Computed values

CdSbP in C2; r²SCAN+rVV10; calculated E$_{gap}$ 0.49 eV
strontium magnesium hydride Sr$_6$Mg$_7$H$_{26}$ in C2/m; r²SCAN; volume 11.8 Å3/atom
strontium rhenium oxide SrReO$_4$ in P2$_1$/c; r²SCAN; calculated E$_{gap}$ 0.99 eV
MgHgZn2Se4 in I-42m; G₀W₀@HSE06; minimum direct G0W0 band gap (HSE06 starting point) 2.44 eV; smallest vertical gap relative to the band gap E$_g$, both from HSE06-based G₀W₀ 0.00 eV
ZrSeS in P3m1; diffusion Monte Carlo on cohesion (with LDA's fixed nodes); DMC atomization energy per atom 5.513 eV/atom
magnesium vanadium fluoride MgVF$_5$ in C2/c; r²SCAN+U; ρ$_{calc}$ 3.30 g cm⁻³; energy relative to competing phases 91 meV atom⁻¹
HfTiO4 in P21212; HSE; calculated minimum direct energy gap 4.34 eV
potassium magnesium hydride KMgH$_3$ in Pm$\bar{3}$m; r²SCAN; net magnetization 0.00 μ_B/atom
Cu2AlBS4 in I-4; HSE; calculated E$_{gap}$ 3.00 eV
Sr$_3$As$_2$O$_6$ in P$\bar{1}$; r²SCAN; volume 16.3 Å3/atom
Y$_3$GeSe$_2$ in Immm; derived from r²SCAN and from the RPA on formation and cohesion (on r²SCAN's orbitals); random-phase approximation energy of formation relative to the DFT value 0.03 eV/atom
In$_2$CuAsS$_2$ in I$\bar{4}$m2; HSE06 with spin-orbit coupling; difference between the direct and fundamental band gaps (HSE06+SOC) 0.00 eV; HSE06 band gap reduction due to spin-orbit coupling 0.01 eV
thallium lanthanum bromide Tl$_2$LaBr$_5$ in Pnma, (011) facet; r²SCAN; E$_{surf}$ 0.16 J m⁻²
sodium barium sulfide Na$_2$BaS$_2$ in P$\bar{3}$m1; r²SCAN+rVV10; shear modulus μ 22 GPa; E 56 GPa
thallium gallium selenide TlGaSe$_2$ in I4/mcm, (110) facet; r²SCAN+rVV10; E$_{surf}$ 0.29 J m⁻²
AgMg2InTe4 in I-42m; r²SCAN+rVV10; volume 33.4 Å3/atom